| formula | space group | case | theory | remark | hole mass (harmonic mean over directions) [m_e] |
|---|---|---|---|---|---|
| AuTaBr₆ | #148 | at 8 GPa | mTASK | doubtful | 0.537 |